reaction Al(Me-amd)* → Al* + Me-amd* on Ru(0001), Me-amd: N,N'-dimethylacetamidinate by RPBE//rev-vdW-DF2 -> energy barrier for the surface reaction from the adsorbed initial state 0.39 eV
the reaction Al(CH3)Br* → AlBr* + CH3* on Al/Sc-terminated Al3Sc(111) by r²SCAN+rVV10//rev-vdW-DF2 (remark: the same calculation in rev-vdW-DF2 missed its lab check) -> energy barrier for the surface reaction from the adsorbed initial state 1.16 eV
HCO* → CH* + O* on the Al-terminated θ-CuAl2(001) surface by optB88-vdW//rev-vdW-DF2 (remark: the same calculation in rev-vdW-DF2 missed its lab check) -> energy barrier for the surface reaction from the adsorbed initial state 0.53 eV
the reaction Al(hfac)(CH3)* → Al(hfac)* + CH3* on Rh(211), hfac: hexafluoroacetylacetonate by r²SCAN+rVV10//rev-vdW-DF2 (remark: the same calculation in rev-vdW-DF2 missed its lab check; the slab's lower magnetic state isn't used) -> energy barrier for the surface reaction from the adsorbed initial state 0.07 eV
the reaction COH* → OH* + C* on Al/Co-terminated CoAl(110) by r²SCAN+rVV10//rev-vdW-DF2 (remark: the same calculation in rev-vdW-DF2 missed its lab check; the slab's lower magnetic state isn't used) -> energy barrier for the surface reaction from the adsorbed initial state 1.10 eV
surface reaction SiFI(ads) → SiF(ads) + I(ads) on C49-TiSi2(021) with Si termination (lattice parameters a < c < b) by RPBE//rev-vdW-DF2 (remark: the saddle has no imaginary mode on a rigid slab; the surface itself rearranges; the barrier may be too low, as DFT didn't follow the whole path) -> energy barrier for the surface reaction from the adsorbed initial state 0.38 eV
the reaction SiF* → F* + Si* on Ir(111) by RPBE//rev-vdW-DF2 -> energy barrier for the surface reaction from the adsorbed initial state 2.19 eV
CH3CHCH2* → CH3CHCH* + H* on Mo(321) by optB88-vdW//rev-vdW-DF2 (remark: the same calculation in rev-vdW-DF2 missed its lab check) -> energy barrier for the surface reaction from the adsorbed initial state 0.75 eV, Ea,app (from the gas-phase reactant) -0.92 eV
elementary step SiCl3I* + * → SiCl3* + I* on tetragonal WSi2(112) with Si termination by RPBE//rev-vdW-DF2 (remark: the reactant is unbound in this method, so this means little) -> energy barrier for the surface reaction from the adsorbed initial state 0.56 eV
reaction Ru(acac)* → Ru* + acac* on Ru/Si-terminated CsCl-type RuSi(110), acac: acetylacetonate by RPBE//rev-vdW-DF2 -> energy barrier for the surface reaction from the adsorbed initial state 1.55 eV
H abstraction from adsorbed AlH2(CH3CH(CH3)O), giving AlH(CH3CH(CH3)O)* + H*, on Al-terminated Al3Ti(110) by RPBE//rev-vdW-DF2 -> energy barrier for the surface reaction from the adsorbed initial state 0.43 eV, Ea,app (from the gas-phase reactant) -1.15 eV
the reaction SiH3CH3* → SiH2CH3* + H* on Si-terminated tetragonal MoSi2(112) by r²SCAN+rVV10//rev-vdW-DF2 (remark: the same calculation in rev-vdW-DF2 missed its lab check) -> energy barrier for the surface reaction from the adsorbed initial state 0.36 eV, Ea,app (from the gas-phase reactant) 0.05 eV
the reaction cyclo[CH(SiI3)CHCHCHCH]* → cyclo[CH(SiI2)CHCHCHCH]* + I* on Si-terminated IrSi(011) (axes b < a < c) by optB88-vdW//rev-vdW-DF2 (remark: the same calculation in rev-vdW-DF2 missed its lab check) -> energy barrier for the surface reaction from the adsorbed initial state 0.46 eV, Ea,app (from the gas-phase reactant) -1.43 eV
CH2CH* fragmentation step giving CH2* + CH* on an Cu(111) slab by optB88-vdW//rev-vdW-DF2 (remark: the same calculation in rev-vdW-DF2 missed its lab check) -> energy barrier for the surface reaction from the adsorbed initial state 1.68 eV
the reaction SiH3N(C(CH3)(NCH(CH3)2))(CH(CH3)2)* → iPr-amd* + SiH3* on Si-terminated NiSi2(111), iPr-amd: N,N'-diisopropylacetamidinate by rev-vdW-DF2 (remark: this method missed its lab check) -> energy barrier for the surface reaction from the adsorbed initial state 0.34 eV, Ea,app (from the gas-phase reactant) -0.31 eV
the reaction CH3CH(CH3)N* → CH3C(CH3)N* + H* on Ni/Si-terminated NiSi(111) by optB88-vdW//rev-vdW-DF2 (remark: the same calculation in rev-vdW-DF2 missed its lab check) -> energy barrier for the surface reaction from the adsorbed initial state 0.55 eV
*C2H5 → *C2H4 + *H on the Al/Ni-terminated NiAl(110) facet by r²SCAN+rVV10//rev-vdW-DF2 (remark: the same calculation in rev-vdW-DF2 missed its lab check) -> energy barrier for the surface reaction from the adsorbed initial state 0.64 eV
the reaction CH3CH2CH2CH* → CH3CH2CH2C* + H* on Si-terminated HfSi(210) (axes b < c < a) by r²SCAN+rVV10//rev-vdW-DF2 (remark: the same calculation in rev-vdW-DF2 missed its lab check) -> energy barrier for the surface reaction from the adsorbed initial state 1.22 eV